Simulation summary

crystal, case, theory, remark, thermodynamic transition level ε(-1/-2) referenced to the valence band maximum of monoclinic HfO₂ [eV]
O vacancy near the interface of monoclinic HfO₂(001) on amorphous SiO₂, "0.2 Å into the monoclinic HfO2 from interface 1, at a site bonded to 2 Hf + 1 Si", r²SCAN, one site in one model; one charge is only metastable; a lower electronic state wasn't relaxed; the same calculation in HSE06 missed its lab check, 4.79